Computed values

reaction Ir(MeCp)(cod)* → Ir(cyclo[CCH2CH2CHCHCH2CH2CH])(MeCp)* + H* on Ir(211) precovered with 5.5 H per nm², 1.82 nm² cell, cod: 1,5-cyclooctadiene by optB88-vdW//rev-vdW-DF2 (remark: the same calculation in rev-vdW-DF2 missed its lab check on clean surfaces' barriers; an adsorbate's ring lies on the surface, and has nearly left its metal; the barrier may be far too high, as the path may not begin at the reactant's lowest pose) → forward barrier Ea,fwd, referenced to the adsorbed reactant 0.87 eV